{"compound": "neptunium monoantimonide", "space_group": "Fm-3m", "method": "LDA", "DOS near EF (about ±0.4 eV) [states/eV per atom]": 3.727, "spin polarization around the Fermi energy [%]": 93.22, "maximum site-projected spin moment [μB]": 3.721, "measured": "ordered moment 2.5 μB (NaCl type, for Np)"}
{"compound": "HfFe5", "space_group": "F-43m", "method": "PBEsol", "DOS near EF (about ±0.4 eV) [states/eV per atom]": 0.935, "spin polarization around the Fermi energy [%]": -24.09, "maximum site-projected spin moment [μB]": 2.818}
{"compound": "LuScFe4C4", "space_group": "F222", "method": "SOGGA11", "DOS near EF (about ±0.4 eV) [states/eV per atom]": 0.637}
{"compound": "Y2IrSi2", "space_group": "C2/m", "system": "Ag dopant on an Ir site, on 1 of 6 sublattice sites", "method": "optB86b-vdW", "DOS near EF (about ±0.4 eV) [states/eV per atom]": 0.611}